DFT results

- hafnon (HfSiO4), bismuth replacing silicon (Bi_Si): DD-RSH-CAM nearest-neighbour Bi–O distance, charge state -4 2.26 angstrom, Bi dopant offset from the lattice site at q = -4 0.83 angstrom, nearest-neighbour Bi–O distance, charge state -5 2.37 angstrom, Bi dopant offset from the lattice site at q = -5 1.03 angstrom